Calculations on Al4 Ni3 (space group No. 12) with MEAM (force field) (remark: doubtful: it relaxed to a cell whose proportions differ from the given one's by over 8%) yield a volume per atom of 14 Å³ per atom.
With PBE+D3(BJ), we obtain for ice VIII (water) (+0.5% biaxial strain in the (001) plane) a total energy per atom referenced to zero strain of -0.093 meV atom⁻¹ and a mean biaxial stress (tension positive) of 0.292 GPa.